DFT results

## GaAl₂N₃ in Cm, neutral interstitial H (Hᵢ), supercell size: 24 atoms
PBE results
maximum host-atom displacement Δr_max: 0.421 Å

## VSnSe₄ in P2/m, 2D sheet, 2-layer stack
PBE+D3(BJ) results
average nearest-neighbor distance ⟨dNN⟩: 2.529 Å
out-of-plane distance between the outermost atoms: 8.979 Å
average interlayer distance d: 5.823 Å

## Al₂Se₃ in Cc, (010) surface plane, film thickness 6.7 Å
r2SCAN results
EA: 3.60 eV

## Nb5CrGa2 in P-4m2
vdW-DF results
remark: doubtful: it includes the strain energy of another functional's geometry
formation energy from the elements: -0.01 eV/atom